Simulation summary

BaNb3O7N (#8) by r²SCAN -> heat of formation -2.75 eV per atom
ordered Mg0.75Hg0.25 (#194) by r²SCAN -> CIELAB lightness 89, CIE a* 0.00, b* (CIELAB color) -2, CIELAB chroma 2